Computed values

Formula, System, Theory, Remark, Result
AlAs (F-43m) at a substitutional Si doping level of 3.4×10²⁰ cm⁻³ (Al-site dopant fraction x = 1.56%), "neutral dopants arranged periodically, fixed undoped r2SCAN cell, without spin-orbit interaction", TASK on r2SCAN geometries, not checked against measurements, Fermi level above the conduction band edge (undoped host with as many electrons in jellium) 0.233 eV
"Br-substituted InGaZnO4 (R3m, 6.25% of the O sublattice, 3.1×10²¹ cm⁻³)", "Ga and Zn in different layers, q = 0 dopant with periodic images, nearest neighbors 1 Ga and 3 Zn, r2SCAN lattice of the undoped host, site point group 3m, no SOC", TASK on r2SCAN geometries, not checked against measurements; the structure may be peculiar to so small a cell; the Fermi level is uncertain, Fermi level above the conduction band edge 1.613 eV
BAs (space group F-43m) doped with Ge to 2.3×10²¹ cm⁻³ (6.25% substitution of B), "neutral dopants arranged periodically, fixed undoped r2SCAN cell, without spin-orbit interaction", LAK on r2SCAN geometries, not checked against measurements; the Fermi level is uncertain, Fermi level above the conduction band edge 0.434 eV
β-Ga2O3 (space group C2/m) doped with 1.6×10²¹ cm⁻³ Re (4.17% substitution on the Ga sublattice), "neutral dopants periodically arranged on C_s sites with 6-fold oxygen coordination, undoped lattice constants from r2SCAN, SOC omitted", TASK on r2SCAN geometries, "not checked against measurements; dopant states pin the Fermi level, so the carrier count is an estimate", Fermi level above the conduction band edge 0.159 eV
MgZnO2 (Pmc21) with Ga on 12.5% of the Mg sites (2.6×10²¹ cm⁻³), "ordered alloy, periodic array of neutral dopants, at the undoped r2SCAN lattice, no spin-orbit coupling", LAK on r2SCAN geometries, not checked against measurements, Fermi level above the conduction band edge 1.546 eV
"Zr_Mg-doped MgZnO2 (Pmc2_1, 3.12% of Mg sites, 6.6×10^20 cm^-3)", "ordered alloy, neutral dopants in a periodic supercell, undoped r2SCAN lattice parameters, without SOC", LAK on r2SCAN geometries, not checked against measurements, Fermi level above the conduction band edge (undoped host with as many electrons in rigid bands) 1.084 eV; density of states at the Fermi level (undoped host with as many electrons in rigid bands) 2.3e+21 per eV per cm³
γ-InSe (R3m) with Cl on 3.12% of the Se sites (5.3×10²⁰ cm⁻³), "bulk layered crystal, periodic array of neutral dopants, site beside 3 In (in its layer's upper half, along z), at the undoped r2SCAN+rVV10 lattice, no spin-orbit coupling", r2SCAN on r2SCAN+rVV10 geometries, not checked against measurements, Fermi level above the conduction band edge (undoped host with as many electrons in rigid bands) 0.771 eV; density of states at the Fermi level (undoped host with as many electrons in rigid bands) 4.9e+21 per eV per cm³
P-4m2 GaAlAs2 doped with 1.4×10²¹ cm⁻³ Si (12.5% of the Ga sites), "ordered alloy, neutral dopants in a periodic supercell, undoped r2SCAN lattice parameters, without SOC", LAK on r2SCAN geometries, not checked against measurements; the sampled k-points may miss some valleys, Fermi level above the conduction band edge (undoped host with as many electrons in jellium) 0.496 eV
"zinc-blende SiC (3C, F-43m) with 3.12% Se substitution on the Si sublattice (1.5×10²¹ dopants/cm³)", "without spin-orbit coupling, r2SCAN cell size and shape kept as before doping, periodically spaced neutral dopants, local point group -43m", DFT (r2SCAN), "not checked against measurements; another form is close in energy, and other methods may prefer it", Fermi level above the conduction band edge (undoped host with as many electrons in jellium) 0.963 eV
cubic SrTiO3 (Pm-3m) doped with Cl on 2.08% of the O sites (1.0×10²¹ cm⁻³), "neutral dopants arranged periodically, fixed undoped r2SCAN cell, without spin-orbit interaction", DFT (r2SCAN), not checked against measurements; forms that distort the whole host were lower, Fermi level above the conduction band edge 0.155 eV
wurtzite CdS (P63mc) with In on 2.78% of the Cd sites (5.5×10²⁰ cm⁻³), "periodic array of neutral dopants, at the undoped r2SCAN+rVV10 lattice, no spin-orbit coupling", TASK on r2SCAN geometries, not checked against measurements, Fermi level above the conduction band edge (undoped host with as many electrons in rigid bands) 0.822 eV; density of states at the Fermi level (undoped host with as many electrons in rigid bands) 1.3e+21 per eV per cm³
Zn2SnO4 (P4122) with Ce on 3.12% of the Zn sites (7.7×10²⁰ cm⁻³), "periodic array of neutral dopants, site beside 4 O, at the undoped r2SCAN lattice, no spin-orbit coupling", DFT (r2SCAN), not checked against measurements; the relaxation didn't fully converge; the Fermi level is uncertain, Fermi level above the conduction band edge 0.937 eV
In2O3 (Ia-3) at a substitutional I doping level of 1.9×10²¹/cm³ (4.17% of O positions), "neutral dopants arranged periodically, fixed undoped r2SCAN cell, without spin-orbit interaction", TASK on r2SCAN geometries, not checked against measurements, Fermi level above the conduction band edge (undoped host with as many electrons in jellium) 1.611 eV
cubic SrTiO3 (Pm-3m) doped with Y on 6.25% of the Sr sites (1.0×10²¹ cm⁻³), "neutral dopants arranged periodically, fixed undoped r2SCAN cell, without spin-orbit interaction", HSE06 on r2SCAN geometries, not checked against measurements; forms that distort the whole host were lower, Fermi level above the conduction band edge 0.179 eV
Ce-doped α-Ga2O3 (R-3c) with 3.12% of the Ga sites substituted (1.3×10²¹ cm⁻³), "neutral dopants arranged periodically, fixed undoped r2SCAN cell, without spin-orbit interaction", DFT (r2SCAN), "not checked against measurements; dopant states pin the Fermi level, so the carrier count is an estimate", Fermi level above the conduction band edge (undoped host with as many electrons in rigid bands) 0.554 eV; density of states at the Fermi level (undoped host with as many electrons in rigid bands) 8.8e+20 per eV per cm³
cubic BN (F-43m) doped with S on 1.56% of the N sites (1.3×10²¹ cm⁻³), "neutral dopants arranged periodically, fixed undoped r2SCAN cell, without spin-orbit interaction", HSE06 on r2SCAN geometries, not checked against measurements, Fermi level above the conduction band edge 0.487 eV
cubic BN (F-43m) doped with S on 6.25% of the N sites (5.3×10²¹ cm⁻³), "neutral dopants arranged periodically, fixed undoped r2SCAN cell, without spin-orbit interaction", HSE06 on r2SCAN geometries, not checked against measurements, Fermi level above the conduction band edge (undoped host with as many electrons in rigid bands) 1.160 eV; density of states at the Fermi level (undoped host with as many electrons in rigid bands) 7.8e+21 per eV per cm³
AlAs (F-43m) at a substitutional Te doping level of 6.8×10²⁰ cm⁻³ (As-site dopant fraction x = 3.12%), "neutral dopants arranged periodically, fixed undoped r2SCAN cell, without spin-orbit interaction", HSE06 on r2SCAN geometries, not checked against measurements, Fermi level above the conduction band edge (undoped host with as many electrons in rigid bands) 0.337 eV; density of states at the Fermi level (undoped host with as many electrons in rigid bands) 3.5e+21 per eV per cm³
anatase TiO2 (I41/amd) with F at 1.56% of the O positions and a dopant density of 9.1 × 10²⁰ /cm³, "neutral dopants arranged periodically, fixed undoped r2SCAN cell, without spin-orbit interaction", DFT (r2SCAN), not checked against measurements, Fermi level above the conduction band edge 0.310 eV
ZnO (P63mc) with Bi on 2.78% of the Zn sites (1.2×10²¹ cm⁻³), "periodic array of neutral dopants, at the undoped r2SCAN lattice, no spin-orbit coupling", LAK on r2SCAN geometries, not checked against measurements, Fermi level above the conduction band edge (undoped host with as many electrons in rigid bands) 1.181 eV; density of states at the Fermi level (undoped host with as many electrons in rigid bands) 2e+21 per eV per cm³
wurtzite CdS (P63mc) with Al on 2.78% of the Cd sites (5.5×10²⁰ cm⁻³), "periodic array of neutral dopants, at the undoped r2SCAN+rVV10 lattice, no spin-orbit coupling", HSE06 on r2SCAN geometries, not checked against measurements, Fermi level above the conduction band edge 0.960 eV
InAlP2 (P-4m2) with 1.56% of the P sites occupied by S (3.4×10²⁰ cm⁻³), "ordered alloy, neutral dopants in a periodic supercell, undoped r2SCAN lattice parameters, without SOC", LAK on r2SCAN geometries, not checked against measurements; the sampled k-points may miss some valleys, Fermi level above the conduction band edge 0.163 eV